First-principles data

We ran DFT-r2SCAN on triclinic Al4 S20 Sn3 Ta3 (011) in No. 1 and found that its surface energy is 0.12 J/m2. We ran DFT-PBEsol on tetragonal Al3 Ge1 P2 (102) in No. 119 and found that its surface energy is 0.90 J/m2. When the (010) surface of Mg12Sb6ON17 in P1 is calculated with DFT-r2SCAN, the surface energy is 1.38 J/m2. When trigonal Ag1 Se6 Ti3 (0001) in No. 162 is calculated with DFT-r2SCAN, the surface energy is 0.28 J/m2. We ran DFT-PBEsol on the (102) surface of Pt2PbSb in Pmmn and found that its surface energy is 0.80 J/m2. When the (105) surface of Y3Ge8 in Immm is calculated with DFT-r2SCAN, the surface energy is 0.75 J/m2. When tetragonal Pt5 Si1 Sn1 (112) in No. 123 is calculated with DFT-r2SCAN, the surface energy is 1.60 J/m2. When orthorhombic Au4 Cu2 Pd3 Sn1 (151) in No. 65 is calculated with r2SCAN+rVV10, the surface energy is 1.41 J/m2. We ran r2SCAN+rVV10 on triclinic palladium disulfide (101) in No. 2 (remark: may be polar) and found that its surface energy is 0.68 J/m2. When orthorhombic C8 N4 Re3 Ta4 W5 (001) in No. 44 is calculated with DFT-r2SCAN, the surface energy is 2.30 J/m2. When tetragonal zirconium monotelluride (102) in No. 109 is calculated with r2SCAN+rVV10, the surface energy is 1.41 J/m2. When monoclinic Ge2 Na3 P3 Sn1 (021) in No. 8 is calculated with DFT-r2SCAN (remark: may be polar), the surface energy is 0.60 J/m2. When monoclinic B1 N1 Ti3 (10-2) in No. 11 is calculated with DFT-r2SCAN, the surface energy is 2.59 J/m2. When tetragonal Hf2 In1 Li1 S6 (112) in No. 141 is calculated with r2SCAN+rVV10, the surface energy is 0.67 J/m2. We ran DFT-r2SCAN on the (013) surface of HfNiAl in Imma (no spin) and found that its surface energy is 2.19 J/m2. We ran DFT-r2SCAN on monoclinic ordered Mg0.5Zn0.5SiN2 (100) in No. 7 and found that its surface energy is 2.22 J/m2.